14H-SiC [P3m1], +1% biaxial strain in the (10-10) plane by Vashishta (force field) -> strain energy 2.879 meV atom⁻¹, mean in-plane normal stress in the tension-positive convention 4.347 GPa
Al$_2$Ga$_2$SbBi$_3$ [No. 6] by PBEsol -> mean bond length between the Al site and its 12 nearest neighbours 3.411 angstrom